Simulation summary

Mo(C6H6)2 adsorbed on amorphous SiO2 surface with an OH density of 4.1 nm⁻² (slab cell with a surface area of 1.45 nm²) was studied in r²SCAN+rVV10 (remark: not checked against measurements; a structure isn't fully relaxed; one patch of a glass that a learned potential made; the slab has a lower form), where its energy change on adsorption of the intact molecule (negative if bound) equals -1.07 eV.